{"compound": "Au_6 on clean Si(100)-p(2×2) with buckled dimers", "system": "lowest heaped or upright form", "method": "r2SCAN+rVV10", "shortest Au-Au internuclear distance in the cluster [Å]": 2.68, "nearest-neighbor distance to a surface Si atom [Å]": 2.29, "cluster charge by Bader (QTAIM) partitioning [e]": -2.61, "cluster net spin magnetic moment from Hirshfeld analysis [Bohr magnetons]": 0.0, "cluster adhesion energy referenced to the unrelaxed gas-phase cluster in its supported shape (positive means bound) [eV]": 11.89}